Computed values

Al7 F1 O16 Sr6 in I$\bar{4}$2d, tetragonal, $\mathrm{N_{O}}$, Wyckoff 16e, x = 0.04, y = 0.2, z = 0.73 / HSE06 / E(1+/0) - E$_{VBM}$ 1.18 eV / E$_{CBM}$ - E(1+/0) 4.08 eV / E(0/1-) - E$_{VBM}$ 2.74 eV / E$_{CBM}$ - E(0/1-) 2.52 eV
hafnium zirconium oxide (HfZrO$_4$) in Pc, monoclinic, $\mathrm{V_{O}}$-$\mathrm{Ta_{Hf}}$ associate, ordered alloy phase / HSE06 / E(1-/2-) - E$_{VBM}$ 4.86 eV / E$_{CBM}$ - E(1-/2-) 0.73 eV / E(2-/3-) - E$_{VBM}$ 5.01 eV / E$_{CBM}$ - E(2-/3-) 0.57 eV